Calculated properties

compound; symmetry; functional; volume [Å³/atom]
B5P2As2Sb; Imm2, #44; GGA-PBEsol; 13.6
ZrSi7C8; P3m1, #156; PET-OMat-S (machine-learned potential); 11.2